Simulation summary

With DFT-r2SCAN, we obtain for O6 Te1 Th1 Tl2 (Fm-3m, No. 225) a conduction-band effective mass of 0.47 m0. With DFT-r2SCAN, we obtain for KLiTmF5 (P21/c) a conduction-band effective mass of 0.61 m0. Calculations on Br7 Cs3 V1 (P4/mbm, No. 127) with r2SCAN+U+rVV10 yield a conduction-band effective mass of 1.40 m0. Calculations on K3Y3HfSe8 (R-3m) with r2SCAN+rVV10 yield a conduction-band effective mass of 0.64 m0. Calculations on Ag1 Br4 Pd1 (C2/c, No. 15) with r2SCAN+rVV10 yield a conduction-band effective mass of 2.50 m0. Calculations on K3 O8 Rb1 Se2 (P-3m1, No. 164) with DFT-r2SCAN yield a conduction-band effective mass of 0.54 m0. Calculations on As1 Br6 Rb1 Tl2 (R-3, No. 148) with r2SCAN+rVV10 yield a conduction-band effective mass of 1.30 m0. With r2SCAN+rVV10, we obtain for KTiPSe5 (C2/m) a conduction-band effective mass of 1.70 m0. With r2SCAN+rVV10, we obtain for CdZnTe2 (I-42d) a conduction-band effective mass of 0.11 m0. With r2SCAN+rVV10, we obtain for Cl10 Eu1 Sr4 (I4/mmm, No. 139) a conduction-band effective mass of 0.96 m0. With r2SCAN+rVV10, we obtain for Ag1 Cl3 Cs1 Na1 (P2₁/m, No. 11) a conduction-band effective mass of 0.60 m0. Calculations on C₁₆H₁₇ClN₄OS (P-1, No. 2) with r2SCAN+rVV10 yield a conduction-band effective mass of 9.60 m0. With r2SCAN+rVV10, we obtain for Ag1 In2 Sb1 Te2 (Cmc2₁, No. 36) a conduction-band effective mass of 0.08 m0. Calculations on F2 H1 Na1 (I4/mcm, No. 140) with DFT-r2SCAN yield a conduction-band effective mass of 0.57 m0. With DFT-r2SCAN, we obtain for C4 N4 Pt1 Tl2 (P2₁/c, No. 14) a conduction-band effective mass of 0.76 m0. With DFT-r2SCAN, we obtain for Ag2 As2 O7 (C2/c, No. 15) a conduction-band effective mass of 3.00 m0.